Computed values

Al2(AsO4)(OH)3 (#12) / r²SCAN / nearest neighbours (H–O) 0.97 Å / nearest neighbours (As–O) 1.67 Å / nearest neighbours (Al–O) 1.76 Å
Tl3Cr2PuTe6 (#12) / r2SCAN+rVV10 / nearest neighbours (Cr–Te) 2.77 Å / nearest neighbours (Pu–Te) 3.07 Å / nearest neighbours (Tl–Te) 3.31 Å
C4H14Br4N2Pd (#14) / r2SCAN+rVV10 / nearest neighbours (N–H) 1.03 Å / nearest neighbours (H–C) 1.09 Å / nearest neighbours (H–Br) 2.35 Å / nearest neighbours (Pd–Br) 2.48 Å
Tl2InBr3 (#167) / r2SCAN+rVV10 / nearest neighbours (In–Br) 3.28 Å / nearest neighbours (Tl–Br) 3.29 Å